First-principles data

crystal  space group  method  bulk modulus [GPa]
CrGe3Te5  P3m1  r2SCAN+rVV10  36
MoTe2O7  P2_1/c  r2SCAN+rVV10  39
Na3TaO4  C2/m  DFT-r2SCAN  76
LiCu3TiTe4  P-43m  DFT-r2SCAN  41
V6IrSn  Pm-3  DFT-r2SCAN  210
CsCl-type PdIn  -  DFT-r2SCAN  134
Ti10BSb6  P-31m  DFT-r2SCAN  124
Tb6Pt4Sn3  I4/mcm  DFT-r2SCAN  73